Computed values

compound; space group; system; method; ΔHf [eV per atom]
Cr3TiS6; Cmc2_1, no. 36; -; r2SCAN; -1.17
YHfCo6B4; P6/mmm; no spin; r2SCAN; -0.43